Calculated properties

LiCuGa2Se4 [I-4] was studied in DFT-PBEsol (remark: without LO-TO splitting), where its highest Γ-point phonon frequency equals 373 cm⁻¹. Mn3HgS2Se2 [R3m] was studied in DFT-PBEsol (remark: not the ground state; without LO-TO splitting), where its highest Γ-point phonon frequency equals 306 cm⁻¹. Within rVV10, Se4Sn2Te2Zr [P3m1, #156] (under biaxial strain of +1.5% in the (0001) plane) (remark: without LO-TO splitting) is found to have a highest Γ-point phonon frequency of 215 cm⁻¹. AgAs2Sc3Se2 [P-4m2, #115] (lattice fixed to that of AgAl3As2Se2) was studied in DFT-PBEsol (remark: without LO-TO splitting), where its highest Γ-point phonon frequency equals 347 cm⁻¹. Within DFT-HSE06, Ba2Pt3Ga [Pmm2] (remark: without LO-TO splitting) is found to have a highest Γ-point phonon frequency of 219 cm⁻¹. AuNiPt4 [P4/mmm, #123] was studied in DFT-r2SCAN (remark: doubtful; without LO-TO splitting), where its highest Γ-point phonon frequency equals 241 cm⁻¹. CdSe3TeZn3 [Cm, #8] ([001] axis strained by +3%, remaining dimensions unchanged) was studied in DFT-r2SCAN (remark: without LO-TO splitting), where its highest Γ-point phonon frequency equals 193 cm⁻¹. VNb2Rh3 [P4/mmm] (on the lattice of TaNb2Rh3) was studied in DFT-r2SCAN (remark: without LO-TO splitting), where its highest Γ-point phonon frequency equals 230 cm⁻¹. Within DFT-r2SCAN, YInSc2Te2 [P4mm] (+1.6% biaxial strain in the (001) plane) (remark: without LO-TO splitting) is found to have a highest Γ-point phonon frequency of 251 cm⁻¹. Within r²SCAN+D3(BJ), In3GaSe2S2 [Cm] (at 6 GPa) (remark: without LO-TO splitting) is found to have a highest Γ-point phonon frequency of 311 cm⁻¹. CsGaC2S6 [R-3] was studied in DFT-r2SCAN (remark: without LO-TO splitting), where its highest Γ-point phonon frequency equals 900 cm⁻¹. Within DFT (LDA), HgSe4Sn2Zn [C2/m, #12] (remark: without LO-TO splitting) is found to have a highest Γ-point phonon frequency of 162 cm⁻¹.